{"formula": "Sr3Ir on amorphous Al2O3", "xc": "r²SCAN", "remark": "a learned potential made the glass; this method failed a lab check: effective work function on HfO₂", "effective workfunction Φ_eff [eV]": 3.262}